Compound & Space group & Theory & Result \\
\hline
ThBiSb & P4/nmm, no. 129 & r2SCAN+rVV10 & Bi–Bi nearest-neighbor distance 3.16 Å; nearest-neighbour bond length d(Th–Sb) 3.23 Å \\
Sc$_2$AgZn & Fm$\bar{3}$m, no. 225 & r²SCAN & interband contribution to ε$_2$ at 3 eV 8.6; interband contribution to ε$_2$ at 5 eV 6.8 \\
Fr2CuMnS4 & Fddd & r2SCAN+rVV10 & magnitude of the S quadrupole coupling constant 11.4 MHz; highest pure quadrupole resonance frequency of sulfur 6.45 MHz \\
Mg$_3$Hf$_2$TiN$_6$ & C2/m, no. 12 & r2SCAN shifted to the HSE06 gap & refractive index n for 589 nm light polarised at 34° to the c axis 2.74; RI at 589 nm (vibration direction 47° from a) 3.10; refractive index along the b axis at 589 nm 3.11 \\
CaLa2Se4 & P2/m & r2SCAN+rVV10 & shear elastic modulus 25.4 GPa; E-modulus 63.1 GPa; lateral contraction ratio ν 0.24; ρ$_{calc}$ 4.80 g/cm³; inverse volume compressibility 40.0 GPa; elastic anisotropy (universal index) 0.49 \\
GdCr$_2$Si$_2$ & I4/mmm, no. 139 & r²SCAN & L* (CIELAB colour) 76; a* 3; CIE b* 5; C* value in CIELAB color space 6 \\
CsLi$_2$LaI$_6$ & R$\bar{3}$, no. 148 & HSE06 & calculated minimum direct band gap 4.57 eV; calculated band gap including spin-orbit coupling 3.97 eV; calculated direct band gap with SOC 4.20 eV \\
Mo$_5$Pt$_4$ & I4/mmm, no. 139 & r²SCAN & E$_{form}$ -0.2 eV per atom \\